Calculated properties

LDA on rescaled PBEsol geometries gives the A step (close-packed, with a square microfacet) on the (111) surface of Al in Fm-3m (unreconstructed, one layer high) (remark: the same calculation in r2SCAN+rVV10 missed its lab check; not converged with the slab's thickness or the k-mesh) a step formation energy per length (extrapolated to an isolated step from terraces 6.6 to 13.9 Å wide) of 87.1 meV/Å.